Simulation summary

PBEsol predicts that In5P4As (Imm2) has a hole mass (harmonic mean over directions) of 0.078 m_e, a shear modulus (Hill average) of 31.14 GPa, a Young's modulus (Hill average) of 80.43 GPa, a Poisson's ratio (Hill average) of 0.291 and a Vickers hardness (empirical estimate) of 4.703 GPa.
LDA gives Ca2AlBiO6 (R3) (remark: doubtful) a hole mass (harmonic mean over directions) of 2.846 m_e.
HSE06+D3(BJ) gives Te4SbAs3I4 (Cm) a hole mass (harmonic mean over directions) of 0.414 m_e, a highest zone-centre vibration of the computed cell of 220.6 cm⁻¹ and an energy of mixing from TeAsI and TeSbI in the P21/m structure of 4.443 meV/atom.
r2SCAN+D3(BJ) gives LuOH (R-3m) a hole mass (harmonic mean over directions) of 0.823 m_e.
PBEsol gives Cs5H3F2 (C2/m) (remark: doubtful) a hole mass (harmonic mean over directions) of 1.517 m_e.
HSE06+D3(BJ) predicts that Ga4SeS5 (Cm) has a hole mass (harmonic mean over directions) of 0.592 m_e, a highest zone-centre vibration of the computed cell of 408.8 cm⁻¹ and an energy of mixing from Ga2S3 and Ga2Se3 in the Cmc21 structure of 8.681 meV/atom.
MVS gives Rb3TaTeSePo2 (Cm) a hole mass (harmonic mean over directions) of 0.834 m_e.
LDA predicts that GaAl4BAs6 (Cm) has a hole mass (harmonic mean over directions) of 0.195 m_e.
LDA gives Lu2YAlO6 (R-3) a hole mass (harmonic mean over directions) of 1.968 m_e.
PBEsol predicts that Ca3PbGa4O10 (P1) has a hole mass (harmonic mean over directions) of 1.416 m_e, a shear modulus (Hill average) of 57.90 GPa, a Young's modulus (Hill average) of 151.9 GPa, a highest zone-centre vibration of the computed cell of 705.9 cm⁻¹, an energy of mixing from Ca2Ga2O5 and Pb2Ga2O5 in the Ima2 structure of 3.737 meV/atom and a Poisson's ratio (Hill average) of 0.312.
PBEsol predicts that BaSrHf2O6 (R3) (remark: doubtful) has a hole mass (harmonic mean over directions) of 2.337 m_e.
r2SCAN+D3(BJ)-ATM gives Rb2PdCdHgCl8 (Cm) (remark: doubtful) a hole mass (harmonic mean over directions) of 4.044 m_e.